Computed values

PBEsol gives the band of the Hf-N stretch of NH bonded to Hf and N (mixed with the skeletal bend at NH bonded to Hf and N; one mode per cell) at the reacting site after the step O-HfCl3* + N2H4 → O-HfCl2(NHNH2)* + HCl (earlier: HfCl4 binds at O-H and loses Cl as HCl) on OH-terminated α-cristobalite SiO2(101) with 4.9 single Si-OH groups per nm² (1.6 nm² cell) (remark: not checked against measurements; another conformer than in r2SCAN+rVV10; the product may have lower forms; rough, from few k-points) an IIR per cell (in-plane, x + y) of 42 km/mol.

r2SCAN+rVV10 predicts that the reaction YI2* + F* + HI(g) → YI3* + HF(g) at a top Y atom (originally bonded to 8 F) on YF3(010) (1.66 nm² cell) (remark: not checked against measurements) has a ligand-uptake reaction energy of 0.25 eV.

rev-vdW-DF2 with spin-orbit coupling predicts that 4-layer GaS with AbbA CaaC AbbA BaaB stacking (sites lettered from the bottom, anions in capitals) (remark: not checked against measurements) has a layer-resolved CBM weight (layer 1, numbered bottom to top) of 20 %, a layer-resolved CBM weight (layer 2, numbered bottom to top) of 32 %, a layer-resolved CBM weight (layer 3, numbered bottom to top) of 30 % and a layer-resolved CBM weight (layer 4, numbered bottom to top) of 18 %.

r2SCAN+rVV10 on rev-vdW-DF2 geometries gives an ordered monolayer of the alcohol C18H38O (R-OH → RO* + H*, R = octadecyl, H* on a surface anion) on bare tetragonal SrTiO3(001), SrO-ended (3.3 molecules per nm², 1 per cell) (remark: this kind of calculation missed its lab check; such changes were mostly too negative) a Φ_coated − Φ_uncoated (step in E_vac at zero band bending) of 1.34 eV.